DFT results

clean β-Ga2O3(010) slab, surface Ga atom (bonded to 3 O, and to O of the adsorbate; 0.2 Å below the adsorbate-free surface's top heavy atom) beside intact adsorbed MeOH, at a coverage of 0.73/nm² by HSE06 ΔSCF on r2SCAN+rVV10 geometries (remark: its lab check passed, but had no case like this; the surface is metastable, as it has a lower form; its calibration, in a metal, may not carry over) -> Ga 2p3/2 core-level binding energy (CLBE, from the surface's pre-adsorption vacuum level, aligned to one measured peak) 1123.04 eV